Computed values

formula & case & theory & remark & ΔE$_{el}$(doublet → quartet) [eV] \\
\hline
gaseous CoCp(CO)(NCMe)⁺ & doublet, cation of: (acetonitrile)(carbonyl)(cyclopentadienyl)cobalt & B2GP-PLYP-D3(BJ)//ωB97X-D3(BJ) & spin-contaminated & 0.72 \\